Simulation summary

H-covered Si(111) with one adatom bound to each topmost Si, etch step (*Si)Si(OH)3 + H2O(g) + NH3(g) → *SiH + NH3(g) + Si(OH)4(g) (H2O breaking the last Si-Si back bond, with NH3 as the proton's relay; once the site has reacted with 2 H2O), simulation cell of 1.15 nm² by rev-vdW-DF2//r2SCAN+rVV10 (remark: r2SCAN+rVV10 missed its lab check on barriers; a higher saddle may lie on the way) → activation barrier (from the adsorbed state) 0.87 eV, transition-state energy (relative to the separated reactants) -0.18 eV
bare Co(0001) slab, reaction HfCl4 → HfCl3* + Cl*, A = 0.84 nm² per cell by RPBE//r2SCAN+rVV10 (remark: r2SCAN+rVV10 missed its lab check on barriers) → activation barrier (from the adsorbed state) -0.04 eV, transition-state energy (relative to the separated reactants) 0.07 eV
hydrolytic cleavage of the tin–oxygen bond of the SnO$_2$ model compound Sn(OH)$_3$-OSn(OH)$_3$ by H$_3$O⁺ in aqueous acid, extra explicit H2O: 3, etchant: 1 mol/L, reaction type: hydrolysis by ωB97M-V/C-PCM//B3LYP-D4 (remark: this method missed its lab check; the metal has fewer neighbors than in many solids, so may react far more easily than its film; the metal may hold too few waters; ωB97M-V's barriers on metals are below measured ones; forms with a further bridge, which can be much lower, were left out) → Gibbs energy barrier at 25 °C (largest rise from the reactants or any minimum reached first) 54.6 kJ/mol, log10 of the Eyring rate per bond in s⁻¹ (25 °C, 1 mol/L of etchant) 3.2
amorphous InGaZnO$_4$ surface with 6.9 OH nm⁻², etch step HBr(g) → Br (held as an anion, near the surface but with no covalent bond to it) + H (on 1 O) (HBr splitting its H-Br bond, starting over Ga and O), surface area of 1.16 nm² per cell by r2SCAN+rVV10 (remark: not checked against measurements; one patch of a glass that a learned potential made; the surface is metastable, as it has a lower form) → reaction energy (from the separated reactants to the product) -1.31 eV
As substituting for Si at the coincidence interface of Si-terminated CoSi2(111) with Si-terminated 3C-SiC(111), one solute atom per 1.10 nm², matched at 9:13 surface cells, rotated by 13.9°, SiC strained by 1.5% and 1.5% by RPBE (remark: the same calculation in r2SCAN missed its lab check; an idealized interface, with no sites tried inside the SiC) → Rice-Wang change in the work of separation per solute atom (negative if embrittling) (solute on the CoSi2 fracture surface) -0.80 eV
He + Ta system (two neutral atoms in free space), lowest state found, E(AB) − E(A) − E(B) by scalar-relativistic PBE0 (remark: not checked against measurements) → interaction energy (0.1 Å apart) 9052.8 eV, interaction energy (0.125 Å apart) 6196.2 eV, interaction energy (0.15 Å apart) 4437.6 eV, interaction energy (0.2 Å apart) 2464.2 eV, interaction energy (0.25 Å apart) 1490.8 eV, interaction energy (0.3 Å apart) 969.6 eV
SiHF$_3$* on Mo(321) by rev-vdW-DF2 (remark: some starts fell apart, so it may be short-lived) → zero-point energy change on adsorption 0.01 eV, net Bader charge on the adsorbate -0.11 e, work function change on adsorption (one adsorbate per 1.11 nm²) -0.20 eV, highest harmonic wavenumber of the adsorbate 2296 cm-1
TaF$_5$ adsorbate on the clean (111) surface of rhodium, adsorbed without dissociation, 1.01/nm² by vdW-DF2 → shortest bond from adsorbate Ta to surface Rh 2.87 Å